Computed values

With rVV10, we obtain for C5H12N2S in P21/c (at 0.5 GPa) a calculated smallest direct gap of 3.734 eV.
Calculations on NbCs3O8 in I-42m (on the lattice of Rb3NbO8) with HSE06 hybrid DFT yield a calculated smallest direct gap of 4.917 eV, a Voigt–Reuss–Hill shear modulus of 14.93 GPa, an isotropic Young's modulus in the Voigt–Reuss–Hill (VRH) scheme of 40.85 GPa, an elastic constant C11 of 101.5 GPa, an elastic constant C12 of 55.63 GPa and an elastic constant C13 of 31.30 GPa.